DFT results

Within r2SCAN+U, Zn2TaMoO6 (No. 11) is found to have an effective electron mass at 5° to the [101] direction of 0.78 m₀, an effective electron mass at 5° to the [10−1] direction of 1.5 m₀ and a m_e*[010] of 1.7 m₀.
CuF3 (No. 167) was studied in r2SCAN, where its electron effective mass in the ab plane equals 6.0 m₀ and its electron m* (∥ c) equals 2.5 m₀.
Within r2SCAN+rVV10, C8H12O4S (No. 4) is found to have a m_e*[010] of 4.2 m₀, a conduction-band effective mass 17° off the bc-plane normal of 6.0 m₀ and an electron effective mass m_e* at 17° from c of 12 m₀.
TlHg5Cl11 (No. 12) was studied in r2SCAN+rVV10, where its effective mass of electrons at an angle of 8° to the normal of the ab plane equals 0.33 m₀, its m_e*[010] equals 0.88 m₀ and its electron effective mass along a direction 8° from [100] equals 1.3 m₀.